O dangling bond (backed by one Si) with F in place of the O near the interface of SiO2 on Si(001) (model 3), d_int = 5.4 Å (in a-SiO2, from interface #1); HISS (remark: one site in one model; shallow levels aren't counted); Fermi-level-independent charge state within the band gap of Si: 0.00 e